DFT results

compound & space group & theory & result \\
\hline
Zr$_5$Te$_4$ & I4/m & DFT-PBE & calculated band gap 0.0 eV \\
ZnMn$_2$O$_3$ & P3m1 & DFT (r2SCAN) & magnetization M 0.0 μ_B/atom \\